When a freestanding ZrO₂ membrane with (100) faces and 6 cation layers, derived from the polar oIII polymorph (Pca2_1) (polarization axis c, 1×2 in-plane supercell, no surface passivation, 2 Zr replaced by Nd plus 1 O vacancy per 51 Å², substitution one cation layer below the outermost) is calculated with PBEsol on r2SCAN+rVV10 geometries (remark: not checked against measurements), the E_sol, Nd from hexagonal Nd₂O₃, monoclinic ZrO₂ given off is 0.526 eV per Nd and the ΔE_vac(doped) − ΔE_vac(undoped) with ΔE_vac taken as dopant-side face minus far face is -0.62 eV.